DFT results

## pristine rutile TiO2(110) after substitution of 2 F for each of 1.7 O/nm², reaction O(surface) + F2(g) → 2 F(surface) + 1/2 O2(g), surface unit cell of 1.15 nm²
r²SCAN+rVV10 results
remark: not checked against measurements; a rebuilt layer, which a real surface needn't reach; sensitive to the slab's thickness
mean energy of reaction for building up this coverage from zero: -5.13 eV

## product complex of the gas-phase protolysis MoH2Cp2 + N2H4 → MoH(NH2NH)Cp2 + H2, spin-zero state
ωB97X-D3(BJ) results
ΔS(298 K, 1 bar) relative to separated reactants: -146.7 J/(mol K)
q_Hirshfeld (first reactant fragment): 0.35 e

## amorphous HfO2 on amorphous In3GaZn2O8, added F atom (bonded to 1 Zn at 1.99 Å, 1 Hf at 2.17 Å and 1 Ga at 2.17 Å; 0.6 Å into the amorphous In3GaZn2O8 from the interface) at an O vacancy with added F (charge +1; 0.6 Å into the amorphous In3GaZn2O8 from the interface) in a stack
r²SCAN ΔSCF on HSE06 geometries results
remark: atoms' shifts narrowly missed their lab check; one small model of the interface; includes a wider rearrangement of the stack
F 1s core-level binding energy referenced to the a-In3GaZn2O8 VBM (calibrated against one experimental line): 684.18 eV

## the gas-phase dissociative electron attachment e⁻ + TiCl(OMe)2 → Ti(OMe)2 + Cl⁻
ωB97M-V//ωB97X-D3(BJ) results
remark: not checked against measurements
thermodynamic threshold (T = 0 K): 1.31 eV

## the reaction CH3I* → CH3* + I* on Al-terminated Al3Ti(110)
optB88-vdW//rev-vdW-DF2 results
remark: the same calculation in rev-vdW-DF2 missed its lab check
forward barrier Ea,fwd, referenced to the adsorbed reactant: 0.51 eV
transition-state energy referenced to the vapour-phase reactant: 0.04 eV

## Mo(CO)4* dissociation to Mo(CO)3* + CO* on β-Mo2N(001) (Mo/N termination)
rev-vdW-DF2 results
remark: this method puts whole depositions too far uphill; a bond is so stretched that an adsorbate may be little more than its pieces; a ligand is bound by another atom than usual
reaction energy relative to isolated adsorbed species, without coadsorbate interactions: -0.17 eV

## aluminium antimonide, titanium on the aluminum site
HSE06 results
remark: this method missed its lab check
minimum stable charge state: -1 e

## reaction of adsorbed NH with adsorbed O to form adsorbed OH and adsorbed N on cobalt (0001)
harmonic transition-state theory on rev-vdW-DF2 results
remark: this method missed its lab check on barriers
200 °C forward rate constant per site at unit coverages, log10(k/s⁻¹): -0.5
300 °C forward rate constant per site at unit coverages, log10(k/s⁻¹): 1.9
400 °C forward rate constant per site at unit coverages, log10(k/s⁻¹): 3.6
log10 of the site-normalized backward rate constant in s⁻¹ at unit coverages, 300 °C: 4.8

## the gas-phase reaction SnMe3(OiPr) → SnMe3(OH) + propene
transition-state theory on r²SCAN-D4//PBE0-D3(BJ) results
remark: not checked against measurements
log10 k∞ (s⁻¹) at 200 °C: -12.8
log10 k∞ (s⁻¹) at 300 °C: -8.2
log10 k∞ (s⁻¹) at 400 °C: -4.9

## 180-degree domain wall on (10-10) in R3c-phase LiTaO3, the X wall
r²SCAN+rVV10 results
Li mean bond length (domain interior): 2.144 Å
Ta mean bond length (domain interior): 1.989 Å
Li mean bond length (domain wall): 2.165 Å
Ta mean bond length (domain wall): 1.983 Å
mean Li bond length at the transition state for domain-wall motion: 2.150 Å
mean Ta bond length at the transition state for domain-wall motion: 1.983 Å

## a-SiO2 surface, OH coverage 4.1 nm⁻², reaction O-H* + HfCl4 → O-HfCl3* + HCl (first ligand exchange), surface cell area 1.45 nm²
transition-state theory on HSE06-D3(BJ)//r²SCAN+rVV10 results
remark: r2SCAN+rVV10 missed its lab check on barriers; one patch of a glass that a learned potential made; the products lie above the transition state; the reference surface relaxed to a lower form
log10 k (s⁻¹) for barrier crossing from the adsorbed state, 100 °C: 3.9
log10 k (s⁻¹) for barrier crossing from the adsorbed state, 200 °C: 5.7
log10 k (s⁻¹) for barrier crossing from the adsorbed state, 300 °C: 6.9
log10 k (s⁻¹) for barrier crossing from the adsorbed state, 400 °C: 7.8

## beta-trisilicon tetranitride, zirconium on the silicon site, charge -1, spin 1/2, about Cs symmetry, nucleus: N with 3 Si at 1.73 to 1.76 Å, 3.16 Å from the atom with the most spin
r²SCAN on HSE06 geometries results
quadrupolar coupling constant CQ for nitrogen-14: -2.08 MHz
atomic spin population (Voronoi partitioning): 0.052 electrons

## amorphous phase of In-Ga-Zn-O with 5:1:6 cation stoichiometry, O atom (bonded to 2 In and 1 Zn; to 1 In and 3 Zn without the defect; 2.88 Å from the defect) at interstitial H (charge -1; as H on metal; nearest metals Zn at 1.6 Å, Zn at 1.7 Å, In at 2.7 Å, In at 3.4 Å and Ga at 3.6 Å)
r²SCAN results
remark: not checked against measurements; a learned potential made the glass; usually not the lowest form at this charge; includes a lasting rearrangement of the glass; without the cell's charged background, about 0.2 eV higher per unit of positive charge; with the core hole its sign may differ
initial-state O 1s core-level binding energy shift relative to the O average in the defect-free film: -0.89 eV
initial-state O 1s core-level binding energy shift relative to the same atom in the defect-free structure: -0.86 eV

## a single Ta adatom on Al(111)
transition-state theory on r²SCAN+rVV10 results
remark: this method missed its lab check on barriers; the prefactor is assumed, and may be tenfold off; only a scale, as the barrier is under 3 kT
adatom hop rate per path along the easy diffusion direction at 400 °C: 1.3e+12 s⁻¹

## single Ru atom on free-standing ML 1T-PtSe2 with a top-bottom Se vacancy pair at the shortest possible separation
r²SCAN+rVV10 results
remark: this method missed its lab check
energy of the transition state for crossing the sheet, with the free atom as zero: -3.94 eV
energy change on moving one Ru atom from the bulk to the transition state for crossing the sheet: 2.73 eV
energy relative to an adatom on the pristine sheet at the transition state for passing through: -0.92 eV

## coincidence interface of Al-terminated θ-CuAl2(001) with two sheets of graphene, graphene strained by 3.5% and -0.4% to fit a 3:20 surface-cell match at 15° rotation
r²SCAN results
remark: this method missed its lab check; an idealized interface; the partner is strained, as a thick film wouldn't be; a lower structure may exist
interfacial work of adhesion: 0.07 J/m^2

## O vacancy near the amorphous Al2O3/amorphous InGaZn4O7 interface, 2.6 Å into the amorphous InGaZn4O7 from interface 2, total charge +1, reaction: H in the O vacancy → the vacancy + H on a nearby anion
r²SCAN + harmonic transition-state theory results
remark: one path at one site in one model; the products have a lower arrangement; only H's modes are counted; no tunnelling; not checked against measurements
kH/kD for the reverse reaction at 125 °C: 5.6
kH/kD for the reverse reaction at 400 °C: 2.8

## Si(OH)3-OSiH3 + NH2OH(aq) (Si–O cleavage, attack via the etchant's O, SiO2 cluster model), 3 added explicit waters, c(etchant) = 1 mol/L, along the associative path
PBE0-D3(BJ)/SMD//B3LYP-D4 results
remark: this method missed its lab check
ΔG‡ at 25 °C (maximum rise in G from the reactants or any prior minimum): 86.4 kJ mol⁻¹
common logarithm of the transition-state theory (TST) rate per bond per second in 1 molar etchant at 25 °C: -2.4

## gas-phase dissociative ionization e⁻ + SiMe2(OEt) → SiMe(OEt) + CH3⁺ + 2 e⁻
ωB97M-V//ωB97X-D3(BJ) results
remark: not checked against measurements
thermodynamic threshold (T = 0 K): 11.81 eV

## Si2H6 adsorbed on hydroxylated monoclinic HfO2(-111), with 2.3 terminal OH and 2.3 bridging OH per nm², coverage 0.76 per nm², intact
r²SCAN+rVV10 results
E_def(surface): 0.74 eV
adsorbate strain energy (distortion/interaction analysis): 2.03 eV
adsorbate-surface interaction energy E_int at the adsorbed geometry: -3.52 eV
E_ads,nl (nonlocal dispersion part of the adsorption energy): -0.39 eV

## gas-phase reaction CoCp(chd) + H2 → CoH(chd) + CpH, chd: 1,3-cyclohexadiene
ωB97M(2)//PBE0-D3(BJ) results
remark: not checked against measurements; the saddle lies below the separated products; the products need a change of spin; oxidative addition wasn't searched
single-step enthalpy barrier at 298 K from separated reactants: 200.7 kJ mol⁻¹

## SiO2 on the polar planes of GaN, Ga atom (bonded to 3 N at 1.89 to 2.00 Å and 1 O at 2.01 Å; 2.2 Å from the defect's centre; 0.4 Å into the GaN from the interface at the N face (000-1) of GaN) at interstitial H (charge +1; 2.5 Å into the GaN from the interface at the N face (000-1) of GaN) in a stack
HSE06 ΔSCF results
remark: atoms' shifts narrowly missed their lab check; one small model of the interface
ΔEB(Ga 2p) relative to the same atom in the defect-free system: 1.09 eV

## SeO2⁻ + F dissociation channel of electron attachment to an isolated SeO2F molecule
CCSD(T)//ωB97X-D3(BJ) results
remark: not checked against measurements
thermodynamic threshold (T = 0 K): -0.11 eV

## alpha-quartz germanium oxide, interstitial hydrogen atom, charge 0, spin 1/2, about C1 symmetry, nucleus: Ge with 4 O at 1.73 to 1.75 Å, 3.21 Å from the atom with the most spin
HSE06 results
remark: this charge is never the stable one; the isotropic part lacks core polarization
⁷³Ge isotropic HF parameter a: -39.8 MHz
anisotropic ⁷³Ge hyperfine coupling constant b (A∥ = a + 2b): -1.05 MHz

## amorphous phase of In-Ga-Zn-O with 4:2:3 cation stoichiometry, Zn atom (bonded to 4 O; 3.16 Å from the defect) at interstitial H (charge +1; as a hydroxyl; nearest metals Zn at 2.3 Å, Zn at 2.6 Å, Zn at 2.7 Å, In at 2.8 Å and In at 2.8 Å)
r²SCAN results
remark: not checked against measurements; a learned potential made the glass; without the cell's charged background, about 0.2 eV higher per unit of positive charge; with the core hole its sign may differ
initial-state Zn 1s core-level binding energy shift relative to the Zn average in the defect-free film: -0.16 eV
initial-state Zn 1s core-level binding energy shift relative to the same atom in the defect-free structure: 0.06 eV

## reaction Ni(iPr-amd)2* → Ni(CH3CH(CH3)NC(CH3)NC(CH3)CH3)(iPr-amd)* + H* on Al/Ni-terminated NiAl(110) precovered with 12.2 Al per nm², 1.64 nm² cell, iPr-amd: N,N'-diisopropylacetamidinate
optB88-vdW//rev-vdW-DF2 results
remark: the same calculation in rev-vdW-DF2 missed its lab check on clean surfaces' barriers; the surface itself rearranges
transition-state energy referenced to the vapour-phase reactant: -2.70 eV

## the gas-phase dissociation SnCl3(SMe)⁻ → SnCl2(SMe) + Cl⁻
ωB97M-V//ωB97X-D3(BJ) results
remark: not checked against measurements
D(0 K): 2.12 eV

## clean Si0.5Ge0.5(001)-2×1, band of the bend of SiH bonded to Ge and two Si (2 modes per cell) at the reacting site after the step AsH3(g) → AsH2* + H* (at the two atoms of one dimer (bare Si and bare Si)), 2.5 nm² supercell
r²SCAN+rVV10 results
remark: the product may have lower forms
min. harmonic freq. in the band: 609 cm-1
maximum harmonic wavenumber among the band's modes: 622 cm-1

## reaction ZrI4* + SiCl3* → ZrI3* + SiCl3I* on Si-terminated ZrSi2(021) (axes c < a < b)
harmonic transition-state theory on rev-vdW-DF2 results
remark: this method missed its lab check on barriers; close to its periodic image, so may depend on the cell's size
200 °C forward rate constant per site at unit coverages, log10(k/s⁻¹): 4.0
300 °C forward rate constant per site at unit coverages, log10(k/s⁻¹): 5.3
400 °C forward rate constant per site at unit coverages, log10(k/s⁻¹): 6.2

## gas-phase ion-pair formation e⁻ + [Al(NMe2)3]2 → Al(NMe2)3⁺ + Al(NMe2)3⁻ + e⁻
B2GP-PLYP-D3(BJ)//ωB97X-D3(BJ) results
remark: not checked against measurements
thermodynamic threshold (T = 0 K): 9.87 eV

## amorphous InGaZnO4 of low density (5.24 g/cm³), In atom (neighbours O at 2.05, 2.08, 2.08 and 2.21 Å; nearest metal Ga at 3.08 Å; 2.44 Å from the defect) at an O vacancy (charge +1; the missing O was bonded to 2 In and 1 Ga; nearest metals Ga at 1.8 Å, In at 2.3 Å, In at 2.4 Å, Ga at 3.2 Å and In at 3.4 Å)
r²SCAN results
remark: not checked against measurements; a learned potential made the glass; this method's Ga and In couplings were 30 to 70% too small in two measured radicals; the isotropic part lacks core polarization; this form is never the stable one in HSE06
isotropic hyperfine constant A_iso of ¹¹⁵In: 145 MHz
¹¹⁵In HFCC (smallest-magnitude principal component): 139 MHz
principal ¹¹⁵In hyperfine coupling constant of intermediate magnitude: 139 MHz
¹¹⁵In A-tensor principal value (largest by absolute value): 156 MHz

## gas-phase reaction MgCp(OSiMe3) → MgCp + OSiMe3
ωB97M(2)//PBE0-D3(BJ) results
remark: not checked against measurements
bond dissociation enthalpy at 298 K: 476.7 kJ mol⁻¹